First-principles data

Task: estimate the r²SCAN result for YHf3Fe8 (R3m).
Answer: number of electrons in occupied 4d states per Y atom 2.5, centre of gravity of the occupied Y 4d states with respect to the Fermi energy -2.26 eV, number of electrons in occupied 5d states per Hf atom 3.1, centre of gravity of the occupied Hf 5d states with respect to the Fermi energy -2.29 eV, number of electrons in occupied 3d states per Fe atom 6.7 and centre of gravity of the occupied Fe 3d states with respect to the Fermi energy -2.43 eV

Task: estimate the r2SCAN+rVV10 result for CaCuScTe3 (C2/m).
Answer: number of electrons in occupied 3d states per Cu atom 9.8, mean energy of the filled copper 3d states measured from the valence band edge -2.30 eV, number of electrons in occupied 3d states per Sc atom 1.7, mean energy of the filled scandium 3d states measured from the valence band edge -2.68 eV, number of electrons in occupied 5s states per Te atom 1.8 and mean energy of the filled tellurium 5s states measured from the valence band edge -11.30 eV

Q: What does r²SCAN give for CaYPd5Si2 (P4/mmm)?
A: The number of electrons in occupied 4d states per Y atom is 1.9, the centre of gravity of the occupied Y 4d states with respect to the Fermi energy is -2.96 eV, the number of electrons in occupied 4d states per Pd atom is 9.4, the centre of gravity of the occupied Pd 4d states with respect to the Fermi energy is -3.20 eV, the number of electrons in occupied 3p states per Si atom is 3.0 and the centre of gravity of the occupied Si 3p states with respect to the Fermi energy is -3.71 eV.

Task: estimate the r2SCAN+rVV10 result for C19H10BrCl3O (P-1).
Answer: number of electrons in occupied 4p states per Br atom 5.0, mean energy of the filled bromine 4p states measured from the valence band edge -2.66 eV, number of electrons in occupied 3p states per Cl atom 5.0 and mean energy of the filled chlorine 3p states measured from the valence band edge -3.57 eV

Q: What does r2SCAN+U give for Ag2CuPtO4 (P2/m)?
A: The number of electrons in occupied 2p states per O atom is 5.0 and the mean energy of the filled oxygen 2p states measured from the valence band edge is -4.43 eV.

Task: estimate the r²SCAN result for ScRhAgAu (Pmmm).
Answer: number of electrons in occupied 3d states per Sc atom 1.8, centre of gravity of the occupied Sc 3d states with respect to the Fermi energy -3.09 eV, number of electrons in occupied 4d states per Rh atom 8.6, centre of gravity of the occupied Rh 4d states with respect to the Fermi energy -2.34 eV, number of electrons in occupied 4d states per Ag atom 9.8 and centre of gravity of the occupied Ag 4d states with respect to the Fermi energy -5.50 eV

Task: estimate the r²SCAN result for Mg2Ga2Al (P4/mbm).
Answer: number of electrons in occupied 4s states per Ga atom 1.3, centre of gravity of the occupied Ga 4s states with respect to the Fermi energy -6.56 eV, number of electrons in occupied 4p states per Ga atom 2.8, centre of gravity of the occupied Ga 4p states with respect to the Fermi energy -3.23 eV, number of electrons in occupied 3p states per Al atom 2.5 and centre of gravity of the occupied Al 3p states with respect to the Fermi energy -3.54 eV

Q: What does r2SCAN+U give for Sc2V2O7 (C2/m)?
A: The number of electrons in occupied 3d states per Sc atom is 1.1, the mean energy of the filled scandium 3d states measured from the valence band edge is -4.90 eV, the number of electrons in occupied 3d states per V atom is 3.0, the mean energy of the filled vanadium 3d states measured from the valence band edge is -4.12 eV, the number of electrons in occupied 2p states per O atom is 4.9 and the mean energy of the filled oxygen 2p states measured from the valence band edge is -4.52 eV.